Compound; Symmetry; System; Method; Result
Si2N2O; -; recoiling Si atom, sinoite structure, axes c < b < a, bonded to 3 N and 1 O, 200-atom cell at 0 K, kicked about 3° off [-100], 15° from pointing at a bonded neighbour, on a line that passes 0.2 Å from the Si atom 3.1 Å ahead; r2SCAN molecular dynamics; "greatest kinetic energy of any other atom (after a recoil of 11.9 eV) 5.2 eV; greatest kinetic energy of any other atom (after a recoil of 17.2 eV) 8.0 eV; greatest kinetic energy of any other atom (after a recoil of 20.6 eV) 9.7 eV; greatest kinetic energy of any other atom (after a recoil of 24.8 eV) 12.1 eV; greatest kinetic energy of any other atom (after a recoil of 27.1 eV) 13.4 eV; greatest kinetic energy of any other atom (after a recoil of 29.7 eV) 14.7 eV"
GaP; F-43m; gallium recoil atom, PKA bonded to 4 P, 144-atom supercell, T = 0 K, recoil about 3° off [100] and 53° from the direction to a bonded neighbor, impact parameter 1.8 Å with the P atom 4.2 Å ahead; r2SCAN molecular dynamics; "greatest kinetic energy of any other atom (after a recoil of 18.8 eV) 3.4 eV; greatest kinetic energy of any other atom (after a recoil of 20.6 eV) 4.7 eV"